Simulation summary

compound, symmetry, theory, random-phase approximation (RPA) energy referenced to the alternative crystal structure [meV/atom]
C49 titanium disilicide, Cmcm, the RPA on two polymorphs (on r2SCAN's orbitals), -5